DFT results

Crystal  Symmetry  Theory  Result
As$_{2}$NiSc$_{2}$  P6$_{3}$mc  r2SCAN meta-GGA  shortest Ni–As bond length 2.38 angstrom; shortest Sc–Ni bond length 2.63 angstrom; shortest Sc–As bond length 2.68 angstrom
Rb2UTe3  C2/m  r²SCAN+rVV10  shortest U–Te bond length 3.10 angstrom; shortest Rb–Te bond length 3.46 angstrom
FeLaSi  P4/nmm  r2SCAN meta-GGA  shortest Fe–Si bond length 2.42 angstrom; shortest La–Fe bond length 3.08 angstrom
AmCeO$_{8}$V$_{2}$  I$\bar{4}$m2  r²SCAN+U  shortest V–O bond length 1.71 angstrom; shortest Am–O bond length 2.41 angstrom; shortest Ce–O bond length 2.41 angstrom